{"formula": "amorphous multicomponent oxide with In, Ga and Zn cations in a mole ratio of 5:1:3", "case": "O atom (bonded to 1 In and 2 Ga at 1.84 to 2.16 Å), undefected host, quenched structure no. 1", "xc": "HSE06 on r2SCAN geometries", "remark": "such values missed their lab check; a learned potential made the glass", "¹⁷O quadrupolar coupling constant C_Q [MHz]": 5.59}